[a fit to the RPA's screening (on r2SCAN's bands)] MgHgO2 (#166): inverse screening length = 1.35 Å⁻¹
[a fit to the RPA's screening (on r2SCAN's bands)] Ag2HgGeTeSe3 (#1): inverse screening length = 1.20 Å⁻¹
[a fit to the RPA's screening (on r2SCAN's bands)] CaZn3O4 (#221): inverse screening length = 1.47 Å⁻¹
[a fit to the RPA's screening (on r2SCAN's bands)] Ca2ScSbO6 (P21/c): inverse screening length = 1.45 Å⁻¹
[a fit to the RPA's screening (on r2SCAN's bands)] Ba6La2Ga4O15 (#9): inverse screening length = 1.37 Å⁻¹
[a fit to the RPA's screening (on r2SCAN's bands)] ZnTe (#181): inverse screening length = 1.21 Å⁻¹
[a fit to the RPA's screening (on r2SCAN's bands)] AgInTeSe (#24): inverse screening length = 1.15 Å⁻¹
[a fit to the RPA's screening (on r2SCAN's bands)] Zn3BeS4 (#160): inverse screening length = 1.30 Å⁻¹
[a fit to the RPA's screening (on r2SCAN's bands)] Na2SiP2 (Ibam): inverse screening length = 1.13 Å⁻¹
[a fit to the RPA's screening (on r2SCAN's bands)] In2TeSe (#187): inverse screening length = 1.14 Å⁻¹
[a fit to the RPA's screening (on r2SCAN's bands)] Ga3Sb(NO2)4(NO3)16 (#82): inverse screening length = 1.34 Å⁻¹
[a fit to the RPA's screening (on r2SCAN's bands)] hemimorphite (Zn4Si2O7(OH)2·H2O): inverse screening length = 1.36 Å⁻¹